DFT results

| Formula | Space group | Method | Square of the largest thickness-shear coupling factor k [%] | Largest effective e31 of a substrate-clamped film [C/m²] | max. energy harvesting FoM [GPa] |
|---|---|---|---|---|---|
| MnTiVSe4 | Cm | r2SCAN+U and PBEsol+U | 4.1 | 0.80 | 3.4 |
| ordered Ge0.125Si0.875O2 | P3121 | r2SCAN | 2.4 | 0.22 | 1.2 |
| MnScF7 | P21 | r2SCAN+U and HSE06 | 0.4 | 0.21 | 0.48 |
| K6HgSe4 | P63mc | r2SCAN+rVV10 and r2SCAN | 13.5 | 0.47 | 2.8 |
| ordered Mg0.5Cd0.5S | Pna21 | r2SCAN | 6.5 | 0.48 | 3.2 |
| Ba2WO3F4 | Cc | r2SCAN | 4.2 | 0.55 | 1.7 |
| AgCu2PS4 | I-42m | r2SCAN | 4.6 | 0.39 | 1.7 |
| TiMnIrSi | F-43m | r2SCAN | 0.8 | 0.79 | 1.4 |
| Zn2SiO5 | Imm2 | r2SCAN | 5.1 | 0.61 | 7.6 |
| PtBe5 | F-43m | r2SCAN | 0.1 | 0.17 | 0.11 |
| Mg2CdSe3 | Cc | r2SCAN+rVV10 and r2SCAN | 3.5 | 0.26 | 1.0 |
| Ba2LaInO5 | Cmc21 | r2SCAN | 0.4 | 0.23 | 0.3 |
| ordered Hg0.25Cd0.75Te | P-43m | r2SCAN+rVV10 and r2SCAN | 0.4 | 0.10 | 0.1 |
| Al5Sb3Se3 | Pmm2 | r2SCAN+rVV10 and r2SCAN | 1.3 | 0.14 | 0.26 |
| CaAu2F8 | I422 | r2SCAN | 0.0 | 0.01 | 0 |
| BaAlSiH | P3m1 | r2SCAN | 0.7 | 0.37 | 0.85 |
| MgAl2Te2Se2 | C2 | r2SCAN+rVV10 and r2SCAN | 1.2 | 0.24 | 0.81 |
| Ga2S3 | Imm2 | r2SCAN | 3.4 | 0.26 | 0.88 |
| La3NiGaS7 | P63 | r2SCAN and HSE06 | 20.8 | 1.46 | 10.3 |
| Sr4BiSbO | I4mm | r2SCAN+rVV10 and r2SCAN | 7.2 | 0.53 | 1.6 |
| Ag2HgSiS4 | Pmn21 | r2SCAN | 8.0 | 0.66 | 3.7 |
| GeRuSe | Pmn21 | r2SCAN | 1.3 | 0.34 | 0.42 |
| Cu2ZnSiTe2Se2 | Fmm2 | r2SCAN | 0.2 | 0.10 | 0.1 |
| HfVSi2O7 | C2 | r2SCAN+U and HSE06 | 0.7 | 0.35 | 1.7 |
| SrYAl3O7 | Cmm2 | r2SCAN | 11.8 | 0.85 | 7.1 |
| HgCd2Te3 | Cc | r2SCAN+rVV10 and r2SCAN | 0.4 | 0.10 | 0.1 |
| CsTmSiS4 | P212121 | r2SCAN+rVV10 and r2SCAN | 0.0 | 0.04 | 0.02 |
| Zn3B7O13Cl boracite | - | r2SCAN | 1.9 | 0.49 | 3.2 |
| YInTeSe | R3m | r2SCAN+rVV10 and r2SCAN | 5.0 | 0.65 | 1.4 |
| TeS2 | C2 | r2SCAN+rVV10 and r2SCAN | 38.1 | 1.10 | 9.6 |
| ZrP2Se6 | R3 | r2SCAN+rVV10 and r2SCAN | 0.4 | 0.11 | 0.12 |
| BiTa3(PO4)6 | R3 | r2SCAN | 0.3 | 0.19 | 0.4 |